With r²SCAN, we obtain for NaCdAs (space group Pnma, No. 62) a mean Bader atomic volume of sodium of 9.9 Å3, a mean Bader atomic volume of cadmium of 23.1 Å3 and a mean Bader atomic volume of arsenic of 34.9 Å3.

With r²SCAN, we obtain for Y2Ga12Al (space group P4/nbm, No. 125) a mean Bader atomic volume of yttrium of 16.9 Å3, a mean Bader atomic volume of gallium of 19.9 Å3 and a mean Bader atomic volume of aluminum of 11.4 Å3.

Calculations on SrYPd2Ga2 (space group P-3m1, No. 164) with r²SCAN yield a mean Bader atomic volume of strontium of 20.3 Å3, a mean Bader atomic volume of yttrium of 15.0 Å3, a mean Bader atomic volume of palladium of 27.2 Å3 and a mean Bader atomic volume of gallium of 21.7 Å3.

With r²SCAN, we obtain for Ru2NbSi (space group P4/mmm) a mean Bader atomic volume of ruthenium of 16.3 Å3, a mean Bader atomic volume of niobium of 13.3 Å3 and a mean Bader atomic volume of silicon of 10.0 Å3.

With r2SCAN+rVV10, we obtain for Y2SnTe (space group I4_1/amd, No. 141) a mean Bader atomic volume of yttrium of 17.3 Å3, a mean Bader atomic volume of tin of 43.0 Å3 and a mean Bader atomic volume of tellurium of 41.0 Å3.

Calculations on ZrNb2Te6 (space group C2/m, No. 12) with r2SCAN+rVV10 yield a mean Bader atomic volume of zirconium of 15.0 Å3, a mean Bader atomic volume of niobium of 15.8 Å3 and a mean Bader atomic volume of tellurium of 34.3 Å3.

Calculations on La3ZnIn2 (space group P-3m1) with r²SCAN yield a mean Bader atomic volume of lanthanum of 26.4 Å3, a mean Bader atomic volume of zinc of 28.3 Å3 and a mean Bader atomic volume of indium of 35.9 Å3.

With r2SCAN+U, we obtain for BiMnRuO6 (space group P42nm) a mean Bader atomic volume of bismuth of 14.1 Å3, a mean Bader atomic volume of manganese of 7.9 Å3, a mean Bader atomic volume of ruthenium of 10.4 Å3 and a mean Bader atomic volume of oxygen of 12.4 Å3.

With r²SCAN, we obtain for MgRh3 (space group Imm2, No. 44) a mean Bader atomic volume of magnesium of 5.0 Å3 and a mean Bader atomic volume of rhodium of 17.2 Å3.

Calculations on RbLiNpO3 (space group Cmcm, No. 63) with r2SCAN+U yield a mean Bader atomic volume of rubidium of 26.0 Å3, a mean Bader atomic volume of lithium of 2.9 Å3, a mean Bader atomic volume of neptunium of 17.4 Å3 and a mean Bader atomic volume of oxygen of 17.3 Å3.

With r²SCAN, we obtain for La4Au3Ga (space group Pmm2, No. 25) a mean Bader atomic volume of lanthanum of 24.5 Å3, a mean Bader atomic volume of gold of 32.1 Å3 and a mean Bader atomic volume of gallium of 28.7 Å3.

With r²SCAN, we obtain for Ca4Au10In3 (space group Cmce) a mean Bader atomic volume of calcium of 12.9 Å3, a mean Bader atomic volume of gold of 24.8 Å3 and a mean Bader atomic volume of indium of 18.9 Å3.

With r2SCAN+rVV10, we obtain for C14H9Cl2NO (space group P2_1, No. 4) a mean Bader atomic volume of carbon of 10.1 Å3, a mean Bader atomic volume of hydrogen of 6.4 Å3, a mean Bader atomic volume of oxygen of 18.2 Å3, a mean Bader atomic volume of nitrogen of 10.8 Å3 and a mean Bader atomic volume of chlorine of 29.9 Å3.

With r²SCAN, we obtain for SrSi(AsO4)2 (space group C2/m) a mean Bader atomic volume of strontium of 17.6 Å3, a mean Bader atomic volume of silicon of 2.5 Å3, a mean Bader atomic volume of arsenic of 7.5 Å3 and a mean Bader atomic volume of oxygen of 14.3 Å3.

Calculations on BaAu3Ga (space group P4/nmm, No. 129) with r²SCAN yield a mean Bader atomic volume of barium of 25.7 Å3, a mean Bader atomic volume of gold of 25.9 Å3 and a mean Bader atomic volume of gallium of 15.0 Å3.

With r²SCAN, we obtain for Na5BiO5 (space group C2/m) a mean Bader atomic volume of sodium of 8.8 Å3, a mean Bader atomic volume of bismuth of 13.4 Å3 and a mean Bader atomic volume of oxygen of 18.1 Å3.

Calculations on Rb2CaCeS4 (space group P2/m, No. 10) with r2SCAN+rVV10 yield a mean Bader atomic volume of rubidium of 27.8 Å3, a mean Bader atomic volume of calcium of 13.6 Å3, a mean Bader atomic volume of cerium of 18.8 Å3 and a mean Bader atomic volume of sulfur of 34.0 Å3.

Calculations on SrPd9Ga3 (space group C2/m, No. 12) with r²SCAN yield a mean Bader atomic volume of strontium of 16.7 Å3, a mean Bader atomic volume of palladium of 17.5 Å3 and a mean Bader atomic volume of gallium of 12.3 Å3.

Calculations on Sc5HfRh4 (space group P4/mmm, No. 123) with r²SCAN yield a mean Bader atomic volume of scandium of 10.8 Å3, a mean Bader atomic volume of hafnium of 29.7 Å3 and a mean Bader atomic volume of rhodium of 23.8 Å3.

With r²SCAN, we obtain for CdAsO2F (space group P2_1/m, No. 11) a mean Bader atomic volume of cadmium of 14.8 Å3, a mean Bader atomic volume of arsenic of 17.4 Å3, a mean Bader atomic volume of oxygen of 12.8 Å3 and a mean Bader atomic volume of fluorine of 15.5 Å3.

Calculations on Mg2PdAu5 (space group Pbam, No. 55) with r²SCAN yield a mean Bader atomic volume of magnesium of 5.5 Å3, a mean Bader atomic volume of palladium of 18.3 Å3 and a mean Bader atomic volume of gold of 21.0 Å3.

With r²SCAN, we obtain for Y2CuZn5 (space group Cmcm) a mean Bader atomic volume of yttrium of 16.5 Å3, a mean Bader atomic volume of copper of 22.3 Å3 and a mean Bader atomic volume of zinc of 18.1 Å3.

With r2SCAN+U+rVV10, we obtain for HgFe2Cl8 (space group C2/m) a mean Bader atomic volume of mercury of 19.9 Å3, a mean Bader atomic volume of iron of 11.2 Å3 and a mean Bader atomic volume of chlorine of 31.2 Å3.

With r2SCAN+rVV10, we obtain for Si2H6Se (space group P4_32_12, No. 96) a mean Bader atomic volume of silicon of 6.8 Å3, a mean Bader atomic volume of hydrogen of 12.8 Å3 and a mean Bader atomic volume of selenium of 36.0 Å3.